{"compound": "Ga2AlN3", "space_group": "Imm2", "method": "SevenNet-l3i5 (machine-learned potential)", "bulk modulus [GPa]": 177}
{"compound": "Y3In3AlGaN8", "space_group": "Cm", "method": "LDA", "shortest distance from Al to its first shell of neighbours [Å]": 2.058, "longest distance from Al to its first shell of neighbours [Å]": 2.227}